| Compound | Symmetry | Method | E_surf [J/m2] |
|---|---|---|---|
| CsO₄Cl | I4/mmm, tetragonal | r2SCAN, for its lowest face | 0.03 |